Computed values

[HSE06 on r2SCAN geometries] low-density amorphous InGaZnO4 (5.53 g/cm³), O atom (neighbours Zn at 1.87 Å (which has 4 O), In at 2.05 Å (4 O), In at 2.10 Å (3 O); 2.97 Å from the defect) at an O vacancy holding one H (charge 0; as H on metal; the missing O was bonded to 1 In, 1 Ga and 2 Zn; nearest metals Ga at 1.9 Å, Zn at 2.0 Å, In at 2.2 Å, Zn at 2.7 Å and Ga at 3.5 Å) (remark: a learned potential made the glass; it may ionize in a larger cell; this form is never the stable one in HSE06): s-orbital spin population in the atom's PAW sphere = 0.007 electrons, spin-up minus spin-down p occupancy of the atom's PAW sphere = 0.049 electrons
[HSE06 on r2SCAN geometries] amorphous In-Ga-Zn-O (In:Ga:Zn = 1:3:6), Zn atom (neighbours O at 1.94, 1.94, 2.02 and 2.27 Å; nearest metal Ga at 3.01 Å; 4.87 Å from the defect) at an O vacancy (charge +1; the missing O was bonded to 1 Ga and 2 Zn; nearest metals Zn at 1.6 Å, Ga at 1.8 Å, Zn at 2.4 Å, Zn at 2.6 Å and Ga at 2.8 Å) (remark: a learned potential made the glass; this form is never the stable one in HSE06): s-orbital spin population in the atom's PAW sphere = 0.002 electrons, spin-up minus spin-down p occupancy of the atom's PAW sphere = 0.002 electrons, d contribution to the atomic spin moment inside the PAW sphere = 0.002 electrons